First-principles data

When Si hopping along CH2(for O)-Si⁴⁺-NH(for O) at a Si(001)/SiO2 interface, model A (around 19: Si-O-Si 144° and 155°) is calculated with r2SCAN (CP2K, on a learned potential's structure), the E_form vs. the atom in crystalline Si is 3.14 eV and the ΔE of the hop is 0.264 eV. When a (10-13) grain boundary in Ru, second form, with its roomy atom taken out and its tight atom taken out is calculated with PET-MAD (a learned potential), the mean segregation energy ΔE_seg per point defect is -0.313 eV, the interfacial energy of the grain boundary is 3.71 J m⁻² and the GB excess volume is 0.997 Å. When As hopping along Si²⁺-O-Si⁴⁺ at a thick Si(001)/SiO2 interface, model F (across 25: Si-O-Si 159°) is calculated with r2SCAN (CP2K, on a learned potential's structure), the E_form vs. the atom in crystalline Si is 3.28 eV and the ΔE of the hop is 0.0144 eV. When the Ir Σ19(331) GB with interstitial P at site 1 is calculated with LDA (SIESTA, unrelaxed, minimal basis), the area-specific resistance is 0.4441 fΩ m². When a +3.6%-strained silver (111) surface with adsorbed O atoms is calculated with BEEF-vdW (Quantum ESPRESSO), the adsorption energy of atomic oxygen at 1/4 monolayer coverage is -0.321 eV, the O adsorption energy (θ = 1/4 → 1/2 ML) is 0.506 eV, the Φ(1/4 ML) − Φ(clean) is 1.14 eV and the perpendicular O vibrational frequency at 1/4 ML is 308 1/cm. We ran BEEF-vdW (VASP) on a -1.5%-strained palladium (111) surface with adsorbed O atoms and found that its adsorption energy of atomic oxygen at 1/4 monolayer coverage is -1.01 eV and its Φ(1/4 ML) − Φ(clean) is 0.60 eV. When the C jump between two O neighbors of Si⁴⁺ around site 126 in oxygen-deficient amorphous SiO2 strained by +1.0% (one O vacancy, Si-O-Si = 162° and 131°) is calculated with DFT-HSE06, the E_form vs. the atom in crystalline Si is 3.57 eV and the ΔE of the hop is -0.937 eV. When the Ga dopant occupying Si site 6 in the amorphous Ti0.50Si0.50 contact film on Si (wide sample 3, neighboring atoms: 7 Ti and 2 Si) is calculated with PET-MAD (a learned potential, unrelaxed), the impurity segregation energy from the bulk is -0.104 eV. When substitutional In on Si site 1 of plane 3, with 4 Si nearest neighbors, in sample 7 of an amorphous Ti0.50Si0.50 contact to Si is calculated with r2SCAN (VASP, relaxed), the impurity segregation energy from the bulk is -0.7 eV, the n-SBH change is 0.386 eV and the added volume ΔV from the dopant is 7.93 Å3. We ran OrbMol (a learned potential, on PBE0 structures) on the compound H2(H3SiO)Si–OSiH3 and found that its D(Si–O) is 5.828 eV and its energy of reaction with the CF radical is -1.626 eV. When the migration of germanium along the 130° Si(IV)-O-Si(IV) bridge (no. 21) in model G of amorphous SiO2 is calculated with PET-MAD (a learned potential), the E_form vs. the atom in crystalline Si is 3.18 eV and the diffusion barrier is 0.838 eV. We ran OrbMol (a learned potential, on PBE0 structures) on the insertion of Si(SH)(SiH3) into the H3Si–SnH3 bond and found that its ΔE‡ for insertion is 31.05 kJ/mol, its E(products) − E(reactants) is -167.96 kJ/mol and its singlet-triplet energy gap ΔEST of the attacker is 122.63 kJ/mol. When a Σ9(114) grain boundary in W with B at interstitial site 1 and C at interstitial site 3 is calculated with PET-MAD (a learned potential), the mean segregation energy ΔE_seg per point defect is -2.59 eV, the interfacial energy of the grain boundary is -1.50 J m⁻² and the GB excess volume is 0.633 Å. When As for Si in plane 4 (site 1, with 4 Si as neighbours) at a contact of amorphous Zr0.50Si0.50 on Si, sample 2 is calculated with r2SCAN (VASP, relaxed), the impurity segregation energy from the bulk is -0.534 eV, the n-SBH change is -0.294 eV and the added volume ΔV from the dopant is -4.76 Å3. We ran DFT-HSE06 on the Si jump around site 4 (Si-O-Si bond angles of 126° and 162°) along O-Si⁴⁺-O in Si(001)/SiO2 interface model A and found that its E_form vs. the atom in crystalline Si is 4.20 eV, its ΔE of the hop is -0.272 eV and its diffusion barrier is 1.61 eV. When substitutional As on Si site 6, coordinated by 2 Ti, 2 Ge and 1 Si, in the amorphous layer at the Ti0.50(Si,Ge)0.50/Si0.5Ge0.5 interface (wide sample 6) is calculated with DFT-r2SCAN, the added volume ΔV from the dopant is 3.73 Å3, the post-dopant-removal residual energy is 0.0020 eV and the absolute value of the volume change that persists after the dopant is removed is 0.30 Å3. When the molybdenum (110) surface with adsorbed O from an O2 exposure of 3 × 10⁻⁶ Torr·s at 350 K is calculated with PET-MAD (a learned potential), the E_ads of the last O atoms is -4.24 eV and the E_ads,avg(O) is -4.91 eV. When Si hopping along Ge(for Si²⁺)-O-Si²⁺ at a Si(001)/SiO2 interface, model A (across 10: Si-O-Si 139°) at +6.0% strain is calculated with PET-MAD (a learned potential), the ΔE of the hop is 0.875 eV and the diffusion barrier is 1.96 eV. When a -2.5%-strained nickel (111) surface with adsorbed O atoms is calculated with RPA (GPAW), the adsorption energy of atomic oxygen at 1/4 monolayer coverage is -1.75 eV. We ran HSE06+SOC on substitutional In on Si site 1 of plane 5, with 4 Si nearest neighbors, in sample 4 of an amorphous Mo0.33Si0.67 contact to Si and found that its impurity segregation energy from the bulk is -0.258 eV and its n-SBH change is 0.230 eV. We ran DFT-HSE06 on Si hopping along O-Sn(for Si⁴⁺)-O at a Si(110)/SiO2 interface, model D (around 18: Si-O-Si 130° and 127°) and found that its E_form vs. the atom in crystalline Si is 2.06 eV and its ΔE of the hop is 0.276 eV. We ran DFT-r2SCAN on the Cu Σ5(310) grain boundary with P at interstitial site 1 and found that its mean segregation energy ΔE_seg per point defect is -0.457 eV and its GB excess volume is 0.756 Å. When H hopping along Si⁰-Si¹⁺-O at a thick Si(001)/SiO2 interface, model H (entry 29: Si-Si 2.36 Å, Si-O-Si 145°) is calculated with DFT-HSE06, the E_form vs. the atom in crystalline Si is -0.0614 eV, the ΔE of the hop is -0.126 eV and the diffusion barrier is 0.89 eV. When interstitial B in an amorphous Co0.50Si0.50 contact film on Si (site 1, coordinated to 2 Co, sample 4) is calculated with DFT-r2SCAN, the added volume ΔV from the dopant is 2.48 Å3, the post-dopant-removal residual energy is -0.022 eV and the absolute value of the volume change that persists after the dopant is removed is 0.87 Å3.